First-principles data

hybrid DFT (HSE06) gives the (110) facet of O4TiZr (space group I41md, #109) (9.4 Å film) a mean distance to the nearest neighbour of 1.882 Å, a distance between the film's outermost nuclei of 9.028 Å and a shortest distance between two atoms of 1.792 Å.